At the HSE06-D3(BJ)//r2SCAN+rVV10 with a ωB97M-V cluster correction level, the reaction O-Zr(NEtMe)3* + N2H4 → O-Zr(NEtMe)2(NHNH2)* + HNEtMe (co-reactant's ligand exchange; following O-H* + Zr(NEtMe)4 → O-Zr(NEtMe)3* + HNEtMe; the grafted Zr is bonded to one O and one OH of the surface) on α-cristobalite SiO2(101) with 4.9 single silanols per nm² (1.63 nm² cell) (remark: r2SCAN+rVV10 missed its lab check on barriers; a barrierless path may exist; a higher saddle may lie on the way; a lower path may exist) shows a barrier height ΔE‡ referenced to the adsorbed reactant state of 0.84 eV and a TS energy relative to isolated reactants of 0.01 eV.